Calculations on Ca2 N1 Sb1 Sr1 in P4/mmm with r²SCAN yield a theoretical density of 4.11 g/cc, a decomposition energy ΔEd (compound minus competing phases) of 21 meV/atom and an atomization energy per atom of 3.88 eV per atom.
Calculations on half-Heusler ZrIrSb with PBE yield a theoretical density of 10.47 g/cc, a decomposition energy ΔEd (compound minus competing phases) of -275 meV/atom and an atomization energy per atom of 6.36 eV per atom.
With r²SCAN+U, we obtain for Ba3 O11 Tc2 Ti2 in Pm a theoretical density of 6.45 g/cc and a decomposition energy ΔEd (compound minus competing phases) of 42 meV/atom.
With r²SCAN, we obtain for As3 Cr3 Na2 in Pm a theoretical density of 4.33 g/cc, a decomposition energy ΔEd (compound minus competing phases) of 38 meV/atom, an atomization energy per atom of 3.03 eV per atom and a density of states at the Fermi energy of 0.18 per eV per atom.
With r²SCAN+rVV10, we obtain for S4 Sc2 Zr1 in Cmmm a theoretical density of 3.74 g/cc, a decomposition energy ΔEd (compound minus competing phases) of 26 meV/atom, an atomization energy per atom of 5.92 eV per atom and a density of states at the Fermi energy of 0.44 per eV per atom.
With r²SCAN+rVV10, we obtain for As1 In1 Mn2 Te1 in I4mm a theoretical density of 5.63 g/cc, a decomposition energy ΔEd (compound minus competing phases) of 70 meV/atom and an atomization energy per atom of 3.36 eV per atom.
Calculations on Mn1 Na1 Ni1 O4 in P2₁/m with r²SCAN+rVV10 yield a theoretical density of 4.33 g/cc, a decomposition energy ΔEd (compound minus competing phases) of -8 meV/atom and an atomization energy per atom of 4.75 eV per atom.
With PBE, we obtain for Fe1 Si1 U1 in Pnma a theoretical density of 11.54 g/cc, a decomposition energy ΔEd (compound minus competing phases) of -5 meV/atom, an atomization energy per atom of 5.71 eV per atom and a density of states at the Fermi energy of 1.45 per eV per atom.